DFT results

LaPtGe₂ (Cmcm, no. 63); r2SCAN meta-GGA; formation energy per atom -1.03 eV/atom
ordered TiIrSi₀.₅Ge₀.₅ (P-6m2, no. 187); r2SCAN+SOC; density of electronic states g(E) within roughly 0.4 eV on either side of the Fermi level 0.623 states/eV per atom
NiO₂ (nickel dioxide), nanosheet, bilayer, parallel stacking, O above subsurface O; rVV10; E_vac − E_CBM 7.18 eV
Hf₂Ta₂WRu (Pmm2, no. 25), SL with (m, n) = (2, 2); GGA-PBEsol; density of electronic states g(E) within roughly 0.4 eV on either side of the Fermi level 0.910 states/eV per atom
ScCu₂Ga₃ (P6/mmm, no. 191); GGA-PBEsol; calculated bandgap 0.00 eV
CrHfC₂ (I4₁/amd, no. 141); GAM; density of electronic states g(E) within roughly 0.4 eV on either side of the Fermi level 0.555 states/eV per atom; spin polarisation near the Fermi level 69.39 %; largest atomic spin magnetic moment 2.121 Bohr magnetons
La2NiPtGe4 (C2/m), 2 + 2 superlattice; SevenNet-l3i5 (machine-learned potential); formation energy per atom -0.88 eV/atom
Mg₂Zn₄S₄TeSe (Cm, no. 8); MACE-MPA-0 (machine-learned potential); Debye characteristic temperature from elastic data 262.2 K
Pd2Pb2SeS (Pc), 2 + 2 superlattice; GGA-PBEsol; formation energy per atom -0.37 eV/atom
HfZrZnN (C2/m, no. 12), SL with (m, n) = (2, 2); SG4; density of electronic states g(E) within roughly 0.4 eV on either side of the Fermi level 0.429 states/eV per atom
A15 Nb₃Sb; HSE06 hybrid DFT; density of electronic states g(E) within roughly 0.4 eV on either side of the Fermi level 0.445 states/eV per atom
ordered Cs₀.₅Rb₀.₅CN (Pc, no. 7), SL with (m, n) = (2, 2); HSE06 hybrid DFT; Cs–neighbour distance averaged over the 8 closest atoms 3.424 Å; Rb–neighbour distance averaged over the 8 closest atoms 3.316 Å
TaMoRh₂ (P4/mmm, no. 123), SL with (m, n) = (3, 3); r2SCAN meta-GGA; density of electronic states g(E) within roughly 0.4 eV on either side of the Fermi level 0.679 states/eV per atom
CdPbZr₆ (P4/nmm, no. 129), SL with (m, n) = (2, 2); r2SCAN meta-GGA; ρ 7.940 g cm⁻³; nearest-neighbor distance averaged over all atoms 3.090 Å; unit-cell parameter a 4.369 Å; c-axis lattice parameter 18.99 Å; Cd–neighbour distance averaged over the 12 closest atoms 3.155 Å; Pb–neighbour distance averaged over the 12 closest atoms 3.207 Å
GdInAl₂ (P4/mmm, no. 123); HSE06 hybrid DFT; density of electronic states g(E) within roughly 0.4 eV on either side of the Fermi level 0.320 states/eV per atom; spin polarisation near the Fermi level -10.39 %; largest atomic spin magnetic moment 7.146 Bohr magnetons
PtAg₅ (P4/mmm, no. 123); DFT-LDA; density of electronic states g(E) within roughly 0.4 eV on either side of the Fermi level 0.375 states/eV per atom